Computed values

transition-state theory on optB88-vdW//r2SCAN+rVV10 predicts that trimethylaluminium adsorbed on a full inhibitor layer of butanethiol (bound by BuSH → C4H9S* + ½ H2; 6.1 per nm²) on bare Cu(111) surface (at a gas pressure of 10 Pa, in a 1.48 nm² simulation cell) (remark: not checked against measurements; with estimated vibrations) has a log10(equilibrium coverage) of the molecularly adsorbed species at 250 °C, as a fraction of sites and with reactions neglected of -8.1.

ωB97M-V/SMD//B3LYP-D4 gives the intermediate in the aqueous oxidation of the Si-Sn bond of SiH3-SnH3 (a cluster model of SiGeSn) by HO2⁻ (3 further explicit waters, etchant at 1 mol/L, multistep oxidation; at this point: adduct) a Wiberg bond order between the central Si and the leaving Sn of 0.89, a q_IAO(central Si) of 0.49 e, an IAO charge on the leaving Sn of 0.40 e and a Si-O Wiberg bond order (new bond) of 0.34.

optB88-vdW//rev-vdW-DF2 gives the F-transfer step from adsorbed SiF2 to the Ir(111) surface, SiF2* → SiF* + F* (remark: the same calculation in rev-vdW-DF2 missed its lab check) an energy barrier for the surface reaction from the adsorbed initial state of 1.33 eV and a saddle-point energy with respect to the gaseous reactant of -1.79 eV.

r2SCAN with semicore states predicts that a Zn atom (bonded to 4 O at 1.89 to 2.31 Å) in a-In-Zn-O (cation ratio In:Zn = 1:5) (undefected host, quenched structure no. 2) (remark: such values missed their lab check; a learned potential made the glass; the sign means little, as η is near 1) has a ⁶⁷Zn NQCC (C_Q) of 37.6 MHz.

PBE0-D3(BJ) gives the gas-phase reaction Co(vtms)(CO)2(NO) → Co(vtms)(CO)(NO) + CO (vtms: vinyltrimethylsilane) (remark: this method missed its lab check; the functionals disagree widely) a bond dissociation enthalpy at 298 K of 100.6 kJ mol⁻¹ and a reaction entropy change at 298 K, 1 bar of 158 J/(mol K).

a collision-limit estimate on PBE0-D3(BJ) gives the gas-phase reaction Fe(thd)2 → Fe(thd) + thd (thd: 2,2,6,6-tetramethyl-3,5-heptanedionato) (remark: not checked against measurements; a ground state's spin is unsure) a log10 of the upper-bound first-order rate constant (s⁻¹) in the high-pressure limit at 200 °C of -30.5, a log10 of the upper-bound first-order rate constant (s⁻¹) in the high-pressure limit at 300 °C of -21.3 and a log10 of the upper-bound first-order rate constant (s⁻¹) in the high-pressure limit at 400 °C of -14.8.

r2SCAN+rVV10 predicts that wz-AlN with a cation-site B concentration of 2.08% (no applied stress, one quasirandom Al47BN48 supercell, lowest-energy route found for polarity inversion of 48 f.u., path unconstrained) has a transition-state cell volume normalized per cation site of 20.94 Å3, a transition-state c/a ratio of 1.620 and a theoretical band-gap energy (at the transition state) of 4.44 eV.

PBE0-D3(BJ) on r2SCAN+rVV10 geometries gives the reaction Si-N + HCl → Si-Cl + H-N of one molecule with one Si-N bond in a-SiCN:H with 39 at.% H (modeled as Si36N22C28H54) (lowest value found among bonds of this type) (remark: the same calculation in r2SCAN+rVV10 missed its lab check on reaction energies; the glass is a bond-switching model) a reaction energy ΔE referenced to the isolated molecule and the bare glass, negative if favorable of -1.70 eV.

r2SCAN ΔSCF on r2SCAN+rVV10 geometries gives a surface O atom (bonded to 3 Hf, and to Hf of the adsorbate; 3.7 Å below the adsorbate-free surface's top heavy atom; one of 2 alike) beside intact adsorbed HfF4 on amorphous HfO2 with 6.7 OH per nm² (coverage 0.84 per nm²) (remark: its lab check passed, but had no case like this; one small patch, and a learned potential made the glass) an O 1s binding energy (referenced to the vacuum level of the adsorbate-free surface, calibrated to one measured line) of 534.96 eV, an O 1s BE shift from the substrate signal of 0.62 eV, an initial-state component of the O 1s binding energy shift with respect to the substrate line of 0.42 eV and a final-state contribution to the O 1s core-level shift relative to the substrate peak of 0.20 eV.

LDA gives polar orthorhombic (Pca21) HfO2 with Ca on 3.12% of the cation sites, compensating vacancies on 1.56% of the O sites and uncompensated vacancies on 1.56% of the O sites (stress-free, one quasi-random Hf31CaO62 cell, uniform polarization reversal with oxygen crossing the cation planes, through Pbcm) (remark: the same calculation in r2SCAN+rVV10 missed its lab check; real films switch at far lower fields) a homogeneous-switching coercive field from the path's steepest slope, forward of 18.5 MV/cm and an intrinsic coercive field from the maximum slope of the switching path, backward of 18.8 MV/cm.

ωB97M-V//ωB97X-D3(BJ) predicts that the gas-phase dissociative ionization e⁻ + HfCp2(OMe) → HfCp(OMe)⁺ + Cp + 2 e⁻ (remark: not checked against measurements) has a thermochemical threshold at 0 K of 10.29 eV.

PBEsol on r2SCAN geometries predicts that a substitutional In impurity at the Ti site (In_Ti) in TiSi2 (Fddd) (chemical potentials bounded by the elemental phases or spontaneous vacancy formation, competing compounds not considered) (remark: not checked against measurements) has a solution energy of In under Ti-rich conditions, relative to bulk In of 4.29 eV and a solution energy of In under Si-rich conditions, relative to bulk In of 2.28 eV.

HSE06 predicts that H_i in a-InGaZnO4 (average over 10 sites with 2 Zn around the site) (remark: a learned potential made the glass; probably too shallow; leaves out levels buried in the valence band) has a position of the filled H Kohn–Sham state relative to the CBM at charge -1 of -1.93 eV.

ωB97M-V//ωB97X-D3(BJ) predicts that gaseous WClBr (name: bromochlorotungsten) (remark: a ground state's spin is unsure) has a lowest-energy spin multiplicity of 5.

PBEsol (partly with r2SCAN force constants) + T-matrix and Boltzmann transport predicts that a substitutional Pb impurity at the Mg site (Pb_Mg) in MgO (neutral defects at 1e20 cm⁻³) (remark: the same calculation in r2SCAN missed its lab check) has a lattice thermal conductivity at 300 K with a boundary scattering length of 20 nm of 15.7 W/(m·K), a lattice thermal conductivity at 300 K with a boundary scattering length of 100 nm of 23.0 W/(m·K) and a lattice thermal conductivity at 300 K with a boundary scattering length of 1000 nm of 28.3 W/(m·K).

a collision-limit estimate on r2SCAN-D4//PBE0-D3(BJ) predicts that the gas-phase reaction CF3I → CF2I + F (remark: not checked against measurements) has a log10 of the upper-bound first-order rate constant (s⁻¹) in the high-pressure limit at 200 °C of -35.1, a log10 of the upper-bound first-order rate constant (s⁻¹) in the high-pressure limit at 300 °C of -25.8 and a log10 of the upper-bound first-order rate constant (s⁻¹) in the high-pressure limit at 400 °C of -19.3.

r2SCAN predicts that Al (Fm-3m) (remark: not checked against measurements) has a bulk Sharvin conductance per unit area in the [111] direction at 300 K of 1.41 ×10¹⁵ S/m².

rev-vdW-DF2 predicts that the reaction MoBr* + H* → Mo* + HBr* on Si-terminated tetragonal MoSi2(112) has a length of the breaking Mo-Br bond in the transition state of 4.38 angstrom, a dTS(Br-H), forming bond of 1.66 angstrom, a TS imaginary mode frequency with a frozen slab (absolute value) of 217 1/cm, a net Bader charge on the adsorbate in the activated complex of -0.23 e and a ZPE difference between transition state and initial state of -0.11 eV.

HSE06 (partly with r2SCAN force constants) + T-matrix gives Fe at an interstitial site (Fe_i) in Ge (defect charge +1, spin magnetic moment 3 μB) (remark: not checked against measurements; leaves out scattering by the defect's spin or reorientation; rough, as its electronic state depends on the k-points; rough, as an atom is too loosely held to be harmonic) a resonant frequency of phonon–defect scattering of 1.3 THz.

r2SCAN predicts that (110) cleavage of Ag (Fm-3m) (cleaved between atomic layers spaced 1.45 Å apart) has a normal traction Tn at rigid opening δ = 1.4 Å of 8.39 GPa, a normal traction Tn at rigid opening δ = 1.9 Å of 5.35 GPa, a normal traction Tn at rigid opening δ = 2.6 Å of 2.56 GPa and a normal traction Tn at rigid opening δ = 3.6 Å of 0.65 GPa.

r2SCAN gives an H atom (neighbours In at 1.82 Å (which has 4 O); nearest O at 2.65 and 2.69 Å) at interstitial H (charge -1; as H on metal; nearest metals In at 1.8 Å, Ga at 2.3 Å, Ga at 2.7 Å, Zn at 2.8 Å and Zn at 3.0 Å) in amorphous InGaZnO_x (In/Ga/Zn molar ratio 4/2/3) (remark: such values missed their lab check, which had only other elements; a learned potential made the glass; usually not the lowest form at this charge) a ²H QCC (C_Q) of 0.046 MHz and an asymmetry parameter of the nuclear quadrupole interaction of 0.15.

HSE06 at r2SCAN's lattice predicts that the complex formed by a Sn substitutional and a B substitutional (Sn_Si–B_Si) in Si (charge -1, C3v symmetry, local vibrational mode: the highest of 2, 2-fold degenerate) has a harmonic wavenumber for a supercell of 64 lattice sites with single-k-point sampling of 662 1/cm.

r2SCAN+rVV10 predicts that a surface O atom (bonded to 2 Al, and to Mo of the adsorbate; 0.1 Å below the adsorbate-free surface's top heavy atom) beside the adsorbed product of the step MoCl5 → MoCl4* + Cl* on clean α-Al2O3(0001) (coverage 0.73 × 10¹⁴ cm⁻²) (remark: the product may have lower forms) has a shortest O-Al bond distance of 1.87 angstrom, an O-Al bond length (max) of 1.95 angstrom and a d(O–Mo_ads) of 1.87 angstrom.

HSE06 predicts that the P21/c monoclinic phase of ZrO2 with Ga dopants at 6.25% of cation sites and charge-neutralizing O vacancies at 1.56% of sites (stress-free, Zr30Ga2O63 SQS supercell, one configuration) (remark: not checked against measurements) has a theoretical band-gap energy (counting any defect levels) of 5.30 eV.

LDA predicts that antipolar orthorhombic (Pbca) ZrO2 doped with 25 cat.% Ti (stress-free, Zr24Ti8O64 SQS supercell, one configuration) (remark: not checked against measurements) has a theoretical band-gap energy (counting any defect levels) of 2.61 eV.

PBEsol + Landauer transport gives Co substituting for Al at the Σ5 (310)[001] symmetric tilt grain boundary in CsCl-type RuAl (1.18 solute atoms per nm²) (remark: the same calculation in r2SCAN missed its lab check on pure metals' clean boundaries; the functionals differ widely on the added resistance; what a magnetic solute adds depends strongly on the functional; may not be converged) a segregation-induced change in GB specific resistance of 0 fΩ m², a resistance-area product of 2.24 fΩ m², an average probability of electron reflection of 74.7 % and a ballistic Landauer conductance per unit area of 0.3326 ×10¹⁵ S/m².

ωB97M-V//ωB97X-D3(BJ) predicts that the polar dissociation of an isolated RuCl2(CO)3 molecule to RuCl2(CO)2⁻ and CO⁺ by electron impact (remark: not checked against measurements) has a thermochemical threshold at 0 K of 12.21 eV.

DD-RSH-CAM predicts that Ni at an interstitial site (Ni_i) in cubic BP (remark: a lower state may be missing; less sure for a partly filled d or f shell; this method missed its lab check) has a (0/+1) thermodynamic transition level above the valence band edge of 1.10 eV and a donor ionization energy (0/+1) of 0.85 eV.

HSE06 gives a substitutional Zn impurity at the Si site (Zn_Si) in beta-Si3N4 (P6_3/m) (total magnetic moment 1 μB for q = -1 and 0 μB for q = -2) (remark: such energies were too low in their lab check) a vertical emission energy for radiative capture of an electron by the defect in charge state -1 of 3.41 eV, an E_opt (vertical), electron photoionization to the conduction band from charge -2 of 5.02 eV, a photon energy of vertical emission on hole capture at charge -2, if radiative of 0.75 eV and a vertical optical ionization energy, hole to the valence band, initial charge state -1 of 2.36 eV.

r2SCAN-D4//ωB97X-D3(BJ) gives the ionizing collision of an electron with a free NbO(NH2)3 molecule producing Nb(NH2)3 + O⁺ + 2e (remark: not checked against measurements; a structure keeps a stray imaginary mode) a thermochemical threshold at 0 K of 21.73 eV.

r2SCAN+rVV10 gives a zero-bias MIM junction of FE Hf0.5Zr0.5O2(001) (Pca2_1) with W(110) on both sides (8 cation planes thick, ordered alloy, bcc W strained to fit the film, abrupt single-domain model, polarization counted from cubic fluorite, with Al in place of all the outermost cations and 1/2 O removed for each outermost cation at its top interface, polarized toward the top interface, at the interface that the polarization points toward) (remark: not checked against measurements; the film reconstructed here) an areal density of O(film)–W(electrode) contacts of 6.3 per nm², a shortest contact distance between film O and electrode W atoms of 2.03 angstrom, an average O(film)–W(electrode) contact distance of 2.10 angstrom, an areal density of Al(film)–W(electrode) contacts of 20.2 per nm², a shortest contact distance between film Al and electrode W atoms of 2.58 angstrom and an average Al(film)–W(electrode) contact distance of 3.03 angstrom.

ωB97M-V//r2SCAN+rVV10 gives SiMe3(NHSiMe3) adsorbed on fluorinated monoclinic ZrO2(-111), with 18.0 F per nm² (not dissociated, surface concentration 0.75E14 cm-2) (remark: not checked against measurements; the surface is metastable, as it has a lower form; a bond of the surface opens) an adsorbate binding energy Eb (more negative = stronger binding) of -0.93 eV.